[DFT (PBEsol)] MnGa2S4 [I-4], neutral Ga vacancy (site 2 of 2), 35-atom cell, from the pure elements: formation energy = 3.7 eV
[DFT (r2SCAN)] NbWSe4 [P-6m2], neutral vacancy on the selenium sublattice (next to 3 W), 24 atoms per supercell, pure elements as reference (remark: doubtful: it includes the strain energy of another functional's geometry): formation energy = 3.7 eV
[DFT (PBE)] InAlO3 [R3m], neutral In interstitial, 35-atom cell, from the pure elements: formation energy = 5.7 eV
[PBE+D3(BJ)] Pt3TeSe5 [Cm], neutral vacancy on the platinum sublattice (next to 6 Se), 27 atoms per supercell, pure elements as reference (remark: doubtful: the cell, or its vacuum, may be too small for this result): formation energy = 2.2 eV
[PET-OMAD-S (machine-learned potential)] Cd2Zn2S3Se [P3m1], neutral vacancy on the sulfur sublattice (site 2 of 3), 32 atoms per supercell, pure elements as reference: formation energy = 2.6 eV
[DFT (PBE)] GeSi2N4 [Pm], neutral Ge vacancy (site 1 of 2), 28-atom cell, from the pure elements: formation energy = 8.5 eV
[DFT (PBEsol)] TaNbWC3 [I4mm], neutral tantalum-on-niobium antisite defect, 30 atoms per supercell, pure elements as reference (remark: doubtful: it includes the strain energy of another functional's geometry): formation energy = -0.1 eV
[DFT (PBE)] HfZrN2 [I41/amd], neutral vacancy on the zirconium sublattice, 32 atoms per supercell, pure elements as reference (remark: doubtful: it includes the strain energy of another functional's geometry): formation energy = 2.3 eV
[DFT (PBEsol)] ZrTiH2 [Pmmm], neutral vacancy on the titanium sublattice, 32 atoms per supercell, pure elements as reference: formation energy = 2.8 eV
[DFT (PBE)] TiMoC2 [R-3m], neutral vacancy on the carbon sublattice, 28 atoms per supercell, pure elements as reference: formation energy = -0.4 eV
[DFT (PBE)] In2AlGaO6 [Cm], neutral gallium-on-indium antisite defect (site 1 of 2), 30 atoms per supercell, pure elements as reference (remark: doubtful: it includes the strain energy of another functional's geometry): formation energy = -0.7 eV
[DFT (PBE)] Ga2PAs [P3m1], neutral gallium-on-phosphorus antisite defect, 36 atoms per supercell, pure elements as reference (remark: doubtful: it includes the strain energy of another functional's geometry): formation energy = 2.4 eV
[DFT (PBEsol)] HfZr5N6 [C2/m], neutral nitrogen interstitial, 24 atoms per supercell, pure elements as reference: formation energy = 3.0 eV
[DFT (PBEsol)] GeBi2Te4, neutral Te vacancy (next to 3 Bi) in a sheet, 28-atom cell, from the pure elements: formation energy = 1.2 eV
[MACE-MPA-0 (machine-learned potential)] Ge3Si [C2/m], neutral Si vacancy, under +1% of biaxial strain in the (11-20) plane, 32-atom cell, Si-rich: formation energy = 1.9 eV
[DFT (PBEsol)] ordered inverse spinel zinc orthotitanate, neutral vacancy on the zinc sublattice (6-fold site), 28 atoms per supercell, pure elements as reference: formation energy = 5.2 eV
[rSCAN] Al2AsP [P-4m2], neutral O interstitial, 32-atom cell, from the pure elements (remark: doubtful: it includes the strain energy of another functional's geometry): formation energy = -2.1 eV
[DFT (PBEsol)] fluorite-type Al2Cu [Fm-3m], neutral aluminum-on-copper antisite defect, 24-atom host supercell, Al-rich regime: formation energy = 0.7 eV
[PBE+D3(BJ)] InGa3Se3S [P3m1], neutral gallium-on-indium antisite defect, 32 atoms per supercell, pure elements as reference: formation energy = -0.3 eV
[DFT (PBE)] Pd3AuInSn [P3m1], neutral vacancy on the indium sublattice, 36 atoms per supercell, pure elements as reference: formation energy = 1.7 eV
[BLYP] In3Al5Sb8 [Pm], neutral aluminum-on-antimony antisite defect (site 8 of 8), 32 atoms per supercell, pure elements as reference (remark: doubtful: it includes the strain energy of another functional's geometry): formation energy = 0.7 eV
[DFT (PBE)] GeSiN2O [P21], neutral vacancy on the oxygen sublattice, 30 atoms per supercell, pure elements as reference (remark: doubtful: it includes the strain energy of another functional's geometry): formation energy = 3.8 eV
[MACE-MPA-0 (machine-learned potential)] L11 PtCu [R-3m], neutral Cu vacancy, 32-atom cell, Cu-rich: formation energy = 1.1 eV
[DFT (r2SCAN)] Ga2Al2GeO8 [C2/m], neutral vacancy on the oxygen sublattice (next to 1 Al and 2 Ga), 39 atoms per supercell, pure elements as reference: formation energy = 4.3 eV
[DFT-LDA] Cd2HgZn3Te6 [P3m1], neutral copper interstitial defect, 36 atoms per supercell, pure elements as reference (remark: doubtful: it includes the strain energy of another functional's geometry): formation energy = 2.0 eV
[DFT (PBEsol)] Cd3HgSe2Te2 [P3m1], neutral vacancy on the cadmium sublattice (site 3 of 3), 32 atoms per supercell, pure elements as reference: formation energy = 2.4 eV
[PET-OMat-S (machine-learned potential)] MgCd2S2Se [Cm], neutral vacancy on the magnesium sublattice, -2.4% biaxial strain in the (11-20) plane of the ordered structure, 24-atom supercell, referenced to the pure elements: formation energy = 5.1 eV
[rVV10] W2Se3Te [P-3m1], neutral vacancy on the tellurium sublattice, 36 atoms per supercell, pure elements as reference: formation energy = 1.8 eV
[PET-OMat-S (machine-learned potential)] Ge2Sb2Te5 [Cm], neutral Sb vacancy (site 1 of 2), 36-atom cell, from the pure elements: formation energy = 0.9 eV
[MACE-MPA-0 (machine-learned potential)] LaPd2Ga3 [P6/mmm], neutral vacancy on the gallium sublattice, 36 atoms per supercell, pure elements as reference: formation energy = 1.2 eV
[SevenNet-l3i5 (machine-learned potential)] BeCdSeS [Pmm2], neutral vacancy on the sulfur sublattice, 32 atoms per supercell, pure elements as reference: formation energy = 2.2 eV
[DFT-LDA] PdSe2 (palladium diselenide) [Pbca], neutral vacancy on the selenium sublattice, 24-atom host supercell, Se-rich regime (remark: doubtful: it includes the strain energy of another functional's geometry): formation energy = 1.5 eV